HgB2TiO6 in R-3, -1.5% biaxial strain in the (0001) plane / GGA-PBEsol / energy relative to the unstrained cell 4.312 meV/atom / mean in-plane stress, positive in tension -4.185 GPa
MoPt<sub>2</sub>W in Pm, +1.5% uniaxial strain parallel to [001] / r²SCAN / longest distance from W to its first shell of neighbours 2.932 Å / mean transverse strain -0.457 %
F<sub>8</sub>MgMn<sub>2</sub> in I422 / r²SCAN / largest spin moment on one atom 3.760 μB
CoFe<sub>4</sub> in Fmmm, +3% uniaxial strain parallel to [100] / GGA-PBEsol (remark: doubtful) / density of states within about 0.2 eV of the Fermi level 1.006 states/eV per atom